DFT results

1. MnP-type CoP: r²SCAN+rVV10//rev-vdW-DF2 (remark: only collinear orders in a small cell were searched) total magnetic moment per formula unit 0.28 Bohr magnetons, maximum magnetic moment on an individual atom 0.29 Bohr magnetons